- ThNBr (No. 129), N_Br center: r2SCAN+rVV10 with HSE06 band edges (remark: further charges may be stable) transition level above valence band (+4/+3) 0.55 eV, transition level below conduction band (+4/+3) 3.08 eV, transition level above valence band (+3/+2) 0.66 eV, transition level below conduction band (+3/+2) 2.97 eV, transition level above valence band (+2/+1) 0.93 eV, transition level below conduction band (+2/+1) 2.70 eV
- Sc2AlSi2 (P4/mbm), (110) surface, ending in Si over Sc2Si2: r2SCAN work function 4.53 eV
- Co₄Pt₅ (No. 139), (110) surface plane, Co-terminated, with 2 Pt beneath: r2SCAN outer atoms move out from slab middle (Co) -0.22 Å
- Sr₂ZnBiP (No. 11), self-trapped electron polaron: r2SCAN+rVV10 (remark: no self-trapped carrier was found) trapping energy 0.00 eV
- zinc-blende InP, S_P–v_In complex: HSE06 (remark: S_P–v_In(+1) can rearrange into a lower defect; S_P–v_In can rearrange into a lower defect; shallow levels aren't counted) highest stable charge 1 e
- Mg₂Al₄Si₅O₁₈ (No. 66), F_O center, site 8l at 0.25 0.54 0, in the growth that favours it most: r2SCAN with HSE06 band edges formation energy with Fermi level in mid gap 0.78 eV
- Ta₉VO₂₅ (No. 82), neutral Va_V center, V-rich: r2SCAN defect formation energy 13.13 eV
- fluorite CaF₂, Cuᵢ center: r2SCAN with HSE06 band edges transition level above valence band (0/-1) 7.50 eV, transition level below conduction band (0/-1) 1.94 eV